DFT results

Compound, Symmetry, Case, Method, Remark, "Local Arrhenius slope −k_B ∂ln D/∂(1/T) at 300 °C for net-transport, non-tracer D of W along c [eV]", "Base-10 logarithm of the net-transport diffusion coefficient of tungsten along [001], as distinct from its tracer value, in cm²/s at 100 °C", "Base-10 logarithm of the net-transport diffusion coefficient of tungsten along [001], as distinct from its tracer value, in cm²/s at 300 °C", "Base-10 logarithm of the net-transport diffusion coefficient of tungsten along [001], as distinct from its tracer value, in cm²/s at 400 °C"
WSi2, I4/mmm, 0.2 at.% excess Si, PBEsol + transition-state theory with r2SCAN vibrations, the same calculation in r2SCAN missed its lab check on diffusion in compounds; a lower path may exist; may not be converged with the cell's size, 7.41, -100.0, -65.3, -55.6